First-principles data

compound, case, functional, remark, charge state stable throughout the band gap of amorphous InGaZnO₄ [e]
an O vacancy with added 2 Cl near the interface of amorphous SiO2 on amorphous InGaZnO4 (model 2), 0.5 Å into the amorphous InGaZnO4 from interface 1, r²SCAN, one site in one model; shallow levels aren't counted; includes a wider rearrangement of the stack, 0.00